Task: estimate the GGA-PBEsol result for the (11-20) facet of Cd1 S2 Zn1 (P3m1) (d_slab = 3.9 Å).
Answer: VBM depth below vacuum 6.16 eV